Calculated properties

Li₂SO₄·H₂O (space group P2₁)
functional: r2SCAN shifted to the HSE06 gap
n_∞: 1.50
optical dielectric constant: 2.25
real part of the complex refractive index at 589 nm: 1.51
static electronic birefringence: 0.018
birefringence at a wavelength of 589 nm: 0.019
Abbe number: 88
experiment: refractive index 1.4866 (single crystal, at 587.6 nm, greatest principal value, 298 K), size of the birefringence 0.025 (single crystal, at 532 nm)

strontium tin selenide SrSnSe₂ (space group P2₁/m)
functional: r2SCAN+rVV10
heat of formation: -1.39 eV atom⁻¹

HfZr₂Ir₃ intermetallic (space group Immm)
functional: r²SCAN
calculated bandgap: 0.00 eV

Sc₄AuAl₃ intermetallic (space group P4/mmm)
functional: r²SCAN
unscreened intraband plasma energy: 3.22 eV
smallest eigenvalue of the unscreened plasma frequency tensor: 2.34 eV
position of the lowest plasmon resonance: 13.90 eV
plasmonic figure of merit −ε′/ε″ at 633 nm: 0.11
opaque-surface solar absorptance α_sol: 43 %
fraction of daylight transmitted by a 10-nm-thick film: 23 %

potassium lead copper bromide KPbCuBr₅ (space group C2/c)
functional: r2SCAN+U+rVV10
shortest Cu–Br bond length: 2.39 angstrom
shortest Pb–Br bond length: 2.91 angstrom
shortest K–Br bond length: 3.19 angstrom

scandium indium nitride Sc₂InN (space group Cmcm)
functional: r²SCAN
remark: metallic, and in good metals electrons carry most of the heat
B/G: 1.42
longitudinal acoustic velocity: 6.19 km s⁻¹
speed of sound (transverse waves): 3.73 km s⁻¹
average sound speed v_avg: 4.12 km s⁻¹
characteristic Debye temperature Θ: 479 K
minimum phonon thermal conductivity: 1.2 W m⁻¹ K⁻¹

Sc₄NiBi₂ intermetallic (space group I4/mcm)
functional: r²SCAN
L*: 71
CIELAB red-green coordinate a*: 2
b*: -1
metric chroma C*_ab: 2

titanium niobium tin nitride Ti₂NbSnN (space group Cmcm)
functional: r²SCAN
hyperbolic window width: 0.00 eV
average interband ε₂ between 800 and 2500 nm: 38

Suzuki-phase Na₆FeCl₈
functional: r2SCAN+U
total magnetic moment per atom: 0.00 μB/atom

Zr6RuAs2 (space group P-62m)
functional: r²SCAN
hyperbolic window width: 0.00 eV
average interband ε₂ between 800 and 2500 nm: 40

La₂Mg₄NiAg intermetallic (space group Amm2)
functional: r²SCAN
ε_2^inter(3 eV): 8.6
ε_2^inter(5 eV): 4.2

La₄Ru₂Ag₃ intermetallic (space group C2/c), 99Ru Mössbauer spectroscopy
functional: r²SCAN
Ru Mössbauer isomer shift with respect to ruthenium metal: -0.10 mm/s
ruthenium nuclear quadrupole coupling e²Qq: -0.82 mm/s
EFG V_zz (Ru): -10.6 ×10²¹ V/m²
(V_xx − V_yy)/V_zz at the Ru site: 0.52

samarium palladium germanide SmPd₂Ge (space group Pnma)
functional: r²SCAN
density of states at the Fermi level: 0.38 per eV per atom

C22H24CuN4O4 (space group P-1)
functional: r2SCAN+rVV10
average spin moment m_s per Cu site including the moments it induces: 1 μ_B

strontium platinum indium germanide Sr₃PtIn₃Ge₂ (space group P6̄2m)
functional: r²SCAN
Sr 4d contribution to N(E_F) in states per eV per Sr atom: 0.26
Pt 5d contribution to N(E_F) in states per eV per Pt atom: 0.13
In 5s contribution to N(E_F) in states per eV per In atom: 0.054
In 5p contribution to N(E_F) in states per eV per In atom: 0.35
Ge 4s contribution to N(E_F) in states per eV per Ge atom: 0.006
Ge 4p contribution to N(E_F) in states per eV per Ge atom: 0.37

silver indium fluoride Ag₃InF₆ (space group P2₁/c)
functional: r²SCAN
effective hole mass parallel to b: 8.0 m_e
m_h at 9° to the (100) plane normal: 15 m_e
effective hole mass along a direction tilted 9° from the c axis: 43 m_e

zirconium vanadium sulfide Zr₂VS₄ (space group C2/m)
functional: r²SCAN
volume per atom: 19.1 Å3/atom

La₅NiGa₂ intermetallic (space group Pbam)
functional: r²SCAN
unscreened intraband plasma energy: 1.89 eV
smallest eigenvalue of the unscreened plasma frequency tensor: 1.57 eV
position of the lowest plasmon resonance: 11.85 eV
plasmonic figure of merit −ε′/ε″ at 633 nm: 0.21
opaque-surface solar absorptance α_sol: 39 %
fraction of daylight transmitted by a 10-nm-thick film: 23 %

magnesium zinc germanide MgZnGe (space group Pnma)
functional: r²SCAN
volume per atom: 17.6 Å3/atom

nickel palladium telluride NiPdTe₆ (space group R3̄)
functional: r2SCAN+rVV10
K_0: 70 GPa

lanthanum magnesium copper silicide La₂MgCu₄Si₃ (space group P4̄m2)
functional: r²SCAN
abs(C_Q) for Mg: 1.13 MHz
highest Mg NQR frequency: 0.338 MHz

BaSr11Al4O16F4 (space group P422)
functional: r²SCAN
EFG V_zz (Ba): 10.8 ×10²¹ V/m²
(V_xx − V_yy)/V_zz at the Ba site: 0.00
abs(C_Q) for Ba: 61.4 MHz
highest Ba NQR frequency: 30.7 MHz

lanthanum iridium gallium phosphide LaIr₂GaP (space group P4/nmm)
functional: r²SCAN
elastic modulus c11: 207 GPa
elastic modulus c12: 164 GPa
elastic modulus c13: 138 GPa
elastic modulus c33: 246 GPa
elastic modulus c44: 81.0 GPa
elastic modulus c66: 68.4 GPa

lithium barium cadmium arsenide Li₂Ba₄Cd₃As₆ (space group Cmcm)
functional: r2SCAN+rVV10 shifted to the HSE06 gap
n_∞: 3.17
optical dielectric constant: 10.0
real part of the complex refractive index at 589 nm: 3.61
static electronic birefringence: 0.145
birefringence at a wavelength of 589 nm: 0.510
photon energy hν at the 1 per micron onset of direct absorption: 1.25 eV

Pd3InO6 (space group Cmmm)
functional: r²SCAN
unscreened intraband plasma energy: 2.01 eV
smallest eigenvalue of the unscreened plasma frequency tensor: 1.41 eV
position of the lowest plasmon resonance: 0.87 eV
width of the transparent region above the plasmon frequency: 0.00 eV
opaque-surface solar absorptance α_sol: 65 %
fraction of daylight transmitted by a 10-nm-thick film: 35 %

strontium calcium indium oxide SrCa₂InO (space group P4/mmm)
functional: r2SCAN+rVV10
average Bader volume per Sr atom: 19.9 Å3
average Bader volume per Ca atom: 15.4 Å3
average Bader volume per In atom: 54.2 Å3
average Bader volume per O atom: 16.9 Å3

sodium tantalum niobium selenide Na₂TaNbSe₄ (space group P6̄m2)
functional: HSE
calculated minimum direct band gap: 1.32 eV
calculated band gap with SOC: 0.75 eV
calculated lowest direct bandgap including spin-orbit interaction: 1.08 eV

RhF3 (space group Pnma)
functional: r²SCAN
band-gap shift per unit pressure: 35.5 meV/GPa
calculated V(dE_g/dV): -2.33 eV
calculated direct band gap deformation potential ∂E_g,dir/∂ln V: -2.96 eV
inverse volume compressibility: 65.7 GPa

C₈H₉F₈N₄NiSb (space group P4/nmm)
functional: r2SCAN+rVV10
total magnetic moment per atom: 0.00 μB/atom

Rb4CaCd3F12 (space group Im-3m)
functional: r²SCAN
band-gap shift per unit pressure: 19.3 meV/GPa
calculated V(dE_g/dV): -1.21 eV
inverse volume compressibility: 62.8 GPa

C₁₃H₁₃AgN₂O₂S (space group P1̄)
functional: r2SCAN+rVV10
electron effective mass for density of states calculations: 4.4 m_e
conduction band effective density of states N_c at 300 K: 2.3e+20 cm^-3
gap to the next-higher conduction band: 0.29 eV
effective mass (holes): 2.2 m_e
m*_DOS,h: 5.0 m_e
effective DOS N_v (T = 300 K): 2.8e+20 cm^-3

CmIrH₆ (space group R3̄m)
functional: r²SCAN
EFG V_zz (H): 1.22 ×10²¹ V/m²
(V_xx − V_yy)/V_zz at the H site: 0.26
abs(C_Q) for H: 0.084 MHz
highest H NQR frequency: 0.069 MHz